{"formula": "indium-gallium-zinc-oxygen glass (14.3 at.% In, 14.3 at.% Ga, 14.3 at.% Zn and 57.1 at.% O)", "case": "lead incorporated on the indium site (PbIn), mean over sites", "xc": "HSE06", "remark": "this method missed its lab check; a learned potential made the glass", "vertical level above valence band (charge 0 to +1) [eV]": 0.81, "vertical level below conduction band (charge 0 to +1) [eV]": 1.88, "vertical level above valence band (charge -1 to 0) [eV]": 0.65, "vertical level below conduction band (charge -1 to 0) [eV]": 2.04}
{"formula": "amorphous O66.67Zr33.33", "case": "interstitial Ru, site-to-site average", "xc": "HSE06", "remark": "this method missed its lab check; a learned potential made the glass", "vertical level above valence band (charge +2 to +3) [eV]": 1.11, "vertical level below conduction band (charge +2 to +3) [eV]": 4.10, "vertical level above valence band (charge +2 to +1) [eV]": 4.76, "vertical level below conduction band (charge +2 to +1) [eV]": 0.49, "vertical level above valence band (charge +1 to +2) [eV]": 1.95, "vertical level below conduction band (charge +1 to +2) [eV]": 3.26}
{"formula": "amorphous HfSiO4", "case": "interstitial Cu, mean over sites", "xc": "HSE06", "remark": "this method missed its lab check; a learned potential made the glass", "vertical level above valence band (charge +2 to +1) [eV]": 2.97, "vertical level below conduction band (charge +2 to +1) [eV]": 2.97, "vertical level above valence band (charge 0 to +1) [eV]": 2.51, "vertical level below conduction band (charge 0 to +1) [eV]": 3.43, "vertical level above valence band (charge 0 to -1) [eV]": 5.54, "vertical level below conduction band (charge 0 to -1) [eV]": 0.40}